Computed values

C$_2$SiV [No. 115] | PBE | volume: 11.2 Å3/atom
HgKO$_2$Rb [No. 107], -2.4% uniaxial strain parallel to [001] | PBE | volume: 24.2 Å3/atom